| Formula | Symmetry | Theory | Hole mass (harmonic mean over directions) [m_e] |
|---|---|---|---|
| tetragonal PbGeTi2O6 | I4mm, #107 | PBE+rVV10L | 0.858 |